Computed values

ωB97M-V//r2SCAN+rVV10 gives the reaction Zn* + F* + SiCl4(g) → ZnCl* + SiFCl3(g) at the added Zn atom (originally bonded to 5 F) on ZnF2(110) plus one ZnF2 unit (1.65 nm² supercell) (remark: not checked against measurements) a ΔE_rxn for the ligand-uptake step of -0.95 eV.

r2SCAN+rVV10 gives the reaction HfBr3* + Cl* + HBr(g) → HfBr4* + HCl(g) at a top Hf atom (originally bonded to 4 O and 3 Cl) on chlorinated monoclinic HfO2(-111), with 9.2 Cl per nm² (1.31 nm² cell) (remark: not checked against measurements; includes the strain of a crowded layer; may include a rearrangement of the surface) a ΔE_rxn for the ligand-uptake step of -0.03 eV.

r2SCAN+rVV10 predicts that the reaction HfBr* + F* + SiBr4(g) → HfBr2* + SiFBr3(g) at the added Hf atom (originally bonded to 6 F) on HfF4(100) with one added HfF4 unit (1.52 nm² cell) (remark: not checked against measurements) has a ΔE_rxn for the ligand-uptake step of -0.27 eV.

rev-vdW-DF2//r2SCAN+rVV10 gives the reaction SnCl3* + F* + HCl(g) → SnCl4* + HF(g) at a top Sn atom (originally bonded to 5 O and 1 F) on fluorinated rutile SnO2(110) surface with F coverage of 9.3 nm⁻² (1.29 nm² supercell) (remark: not checked against measurements; a state may be metastable; sensitive to the slab's thickness; the last uptake includes an O atom's return to its site) a ΔE_rxn for the ligand-uptake step of 0.53 eV.

rev-vdW-DF2//r2SCAN+rVV10 predicts that the reaction Zr(NH3)* + NH3(g) → Zr(NH3)2* at a top Zr atom (originally bonded to already come out onto the surface, 6.4 Å from its site, and has 6 F) on surface-fluorinated monoclinic ZrO2(-111) (F coverage: 18.0 atoms/nm²) (restructured surface, 1.33 nm² supercell) (remark: not checked against measurements; includes a rearrangement of the surface; the surface has many rebuilt forms, and lower ones may exist; the surface is metastable, as it has a lower form) has a ΔE_rxn for the ligand-uptake step of -1.48 eV.

r2SCAN+rVV10 gives the reaction Ga* + F* + iPrOH(g) → Ga(OiPr)* + HF(g) at a top Ga atom (originally bonded to 3 F and 2 O) on fluorine-passivated β-Ga2O3(010) with 11.6 fluorine atoms per nm² (1.37 nm² supercell) (remark: not checked against measurements; the surface is metastable, as it has a lower form) a ΔE_rxn for the ligand-uptake step of -0.50 eV.

HSE06-D3(BJ)//r2SCAN+rVV10 predicts that the reaction AlBr2* + F* + SiBr4(g) → AlBr3* + SiFBr3(g) at a top Al atom (originally bonded to 5 F) on amorphous AlF3 (1.39 nm² cell) (remark: not checked against measurements; a state may be metastable; one site of one small amorphous model) has a ΔE_rxn for the ligand-uptake step of 0.54 eV.

rev-vdW-DF2//r2SCAN+rVV10 predicts that the reaction Y(acac)2* + F* + Sn(acac)2(g) → Y(acac)3* + SnF(acac)(g) at a top Y atom (originally bonded to 3 O and 3 F) on fluorinated bixbyite Y2O3(111) with 3.1 F/nm² (1.94 nm² supercell) (remark: not checked against measurements; a state may be metastable) has a ΔE_rxn for the ligand-uptake step of 0.44 eV.

ωB97M-V//r2SCAN+rVV10 gives the reaction Ga(CH3)* + F* + Al(CH3)3(g) → Ga(CH3)2* + AlF(CH3)2(g) at a top Ga atom (originally bonded to 6 F) on GaF3 (01-12) facet at its site of sixfold coordination (2.01 nm² supercell) (remark: not checked against measurements; a state may be metastable) a ΔE_rxn for the ligand-uptake step of -0.29 eV.

HSE06-D3(BJ)//r2SCAN+rVV10 gives the reaction HfCl2* + F* + SiCl4(g) → HfCl3* + SiFCl3(g) at the added Hf atom (originally bonded to 6 F) on HfF4(100) plus one HfF4 unit (1.52 nm² supercell) (remark: not checked against measurements) a ΔE_rxn for the ligand-uptake step of -0.41 eV.

rev-vdW-DF2//r2SCAN+rVV10 predicts that the reaction Zr* + F* + CH4(g) → Zr(CH3)* + HF(g) at a top Zr atom (originally bonded to 6 F) on amorphous ZrF4 (1.39 nm² cell) (remark: not checked against measurements; one site of one small amorphous model) has a ΔE_rxn for the ligand-uptake step of 2.44 eV.

rev-vdW-DF2//r2SCAN+rVV10 predicts that the reaction Ru(acac)2* + Hacac(g) → Ru(acac)3* + 0.5 H2(g) at the added Ru atom (originally bonded to 3 Ru) on adatom-bearing Ru(0001) (1.57 nm² supercell) (remark: not checked against measurements; crowded by its periodic images; its electronic state is in doubt) has a ΔE_rxn for the ligand-uptake step of -0.85 eV.

r2SCAN+rVV10 predicts that the reaction Si* + F* + HNMe2(g) → Si(NMe2)* + HF(g) at a top Si atom (originally bonded to 3 O and 1 F) on amorphous SiO2 surface with an F coverage of 4.1 nm⁻² (1.45 nm² supercell) (remark: not checked against measurements; a state may be metastable; one patch of a glass that a learned potential made) has a ΔE_rxn for the ligand-uptake step of 0.76 eV.

HSE06-D3(BJ)//r2SCAN+rVV10 predicts that the reaction Al(py)* + pyridine(g) → Al(py)2* (py = pyridine) at a top Al atom (originally bonded to 2 O and 2 F) on amorphous Al2O3 surface with an F coverage of 7.2 nm⁻² (1.11 nm² supercell) (remark: not checked against measurements; a state may be metastable; crowded by its periodic images; one patch of a glass that a learned potential made; the surface is metastable, as it has a lower form) has a ΔE_rxn for the ligand-uptake step of -0.74 eV.

rev-vdW-DF2//r2SCAN+rVV10 gives the reaction Mg* + PEt3(g) → Mg(PEt3)* at a top Mg atom (originally bonded to 5 Cl) on (10-14) MgCl2 surface (1.56 nm² supercell) (remark: not checked against measurements) a ΔE_rxn for the ligand-uptake step of -1.18 eV.

r2SCAN+rVV10 predicts that the reaction Zn(NMe3)* + NMe3(g) → Zn(NMe3)2* at a top Zn atom (originally bonded to 4 Cl) on (100)-oriented δ-ZnCl2 surface (1.82 nm² supercell) (remark: not checked against measurements; a state may be metastable; includes a rearrangement of the surface) has a ΔE_rxn for the ligand-uptake step of -0.33 eV.

ωB97M-V//r2SCAN+rVV10 predicts that the reaction Ti(acac)* + Hacac(g) → Ti(acac)2* + H* (on O) at a top Ti atom (originally bonded to 5 O) on bare rutile-phase TiO2(110) slab (1.15 nm² supercell) (remark: not checked against measurements; a state may be metastable; crowded by its periodic images; sensitive to the slab's thickness) has a ΔE_rxn for the ligand-uptake step of -0.41 eV.

rev-vdW-DF2//r2SCAN+rVV10 gives the reaction Mg* + Hdmae(g) → Mg(dmae)* + H* (on O) (dmae = 2-dimethylaminoethoxide) at a top Mg atom (originally bonded to 5 O) on clean MgO(100) (1.41 nm² supercell) (remark: not checked against measurements) a ΔE_rxn for the ligand-uptake step of -0.85 eV.

ωB97M-V//r2SCAN+rVV10 gives the reaction Si* + F* + Sn(acac)2(g) → Si(acac)* + SnF(acac)(g) at a top Si atom (originally bonded to 3 N and 1 F) on F/NH-terminated β-Si3N4(0001) (6.0 F/nm², 6.0 NH/nm²) (1.50 nm² supercell) (remark: not checked against measurements) a ΔE_rxn for the ligand-uptake step of 0.26 eV.

r2SCAN+rVV10 predicts that the reaction Sc(CH3)2* + F* + CH4(g) → Sc(CH3)3* + HF(g) at a top Sc atom (originally bonded to 6 F) on ScF3 (100) facet at its site of sixfold coordination (1.62 nm² supercell) (remark: not checked against measurements) has a ΔE_rxn for the ligand-uptake step of 3.06 eV.

RPBE//r2SCAN+rVV10 gives the reaction Ir* + Hacac(g) → Ir(acac)* + 0.5 H2(g) at the added Ir atom (originally bonded to 3 Ir) on Ir(111) with an adatom (1.59 nm² cell) (remark: not checked against measurements; its electronic state is in doubt) a ΔE_rxn for the ligand-uptake step of -1.06 eV.

ωB97M-V//r2SCAN+rVV10 predicts that the reaction Li(CO)* + CO(g) → Li(CO)2* at a top Li atom (originally bonded to 5 F) on (100) LiF surface (1.18 nm² supercell) (remark: not checked against measurements; a state may be metastable) has a ΔE_rxn for the ligand-uptake step of 1.63 eV.

RPBE//r2SCAN+rVV10 predicts that the reaction Co(CO)* + CO(g) → Co(CO)2* at a top Co atom (originally bonded to 5 Cl) on (10-14) CoCl2 surface (1.49 nm² supercell) (remark: not checked against measurements; another spin state is close in energy) has a ΔE_rxn for the ligand-uptake step of -0.66 eV.